crystal & symmetry & system & measured & functional & remark & result \\
\hline
AlGaMg2BaN4 & P2/m, #10 & - & - & r²SCAN & - & magnetic moment per atom 0.0 μ_B/atom \\
Sr3SiO & P63cm, #185 & - & - & HSE06 & - & magnetic moment per atom 0.0 μ_B/atom \\
Ti6C5Sb & P63/mmc & - & - & r²SCAN & - & shear elastic modulus 141 GPa; Young's modulus 346 GPa \\
Al2BaC2 (10-1) surface & P21/m, #11 & - & - & r²SCAN & - & specific surface energy 1.1 J/m2 \\
MoPoO5 & P21/c, #14 & - & - & r²SCAN & - & magnetic moment per atom 0.0 μ_B/atom \\
ordered Hf0.5Ti0.5N & R-3m, #166 & - & - & r²SCAN & - & K_0 274 GPa \\
AlReTi2 & Fm-3m, #225 & - & - & PBEsol & - & theoretical density 8.50 g/cm^3; decomposition energy (negative if stable) 54 meV/atom; N(E_F) 0.33 per eV per atom \\
Al4Ca & I4/mmm, #139 & - & - & r²SCAN & - & mean atomic volume 21 Å^3/atom \\
Na2ScIO6 & R-3 & - & - & r²SCAN & - & shear elastic modulus 69 GPa; Young's modulus 177 GPa \\
Co3O4 & Fd-3m & - & ordered moment = 3.4 μB (spinel, for Co, neutron diffraction) & HSE06 & - & maximum local moment m_max 2.48 μ_B; μ_0M 0.00 T; E(lowest non-FM order) − E(FM) -9 meV per magnetic atom \\
RhOs2NiTa2 (011) surface & Pmma, #51 & nonmagnetic calculation & - & PBEsol & - & work function Φ 4.0 eV \\
Nb2CCl2 & P-3m1 & - & - & r2SCAN+rVV10 & - & shear elastic modulus 24 GPa; Young's modulus 57 GPa \\
NiFeHfTi2Mo18S41 & P1 & - & - & r²SCAN & the magnetic order is undecided & maximum local moment m_max 3.25 μ_B; μ_0M 0.00 T; magnitude of the spin polarization at the Fermi level 0.00 %; E(lowest non-FM order) − E(FM) -3 meV per magnetic atom \\
Cd2Cu6Sc2Ba3O5 & Pmm2, #25 & - & - & r²SCAN & - & magnetic moment per atom 0.0 μ_B/atom \\
GaBeAgO3 & R3m, #160 & - & - & r²SCAN & - & magnetic moment per atom 0.0 μ_B/atom \\
ordered GeTe0.75Se0.25 & R3m, #160 & - & - & r2SCAN+rVV10 & - & ΔE for the lowest-energy site swap of two unlike atoms 1.23 eV \\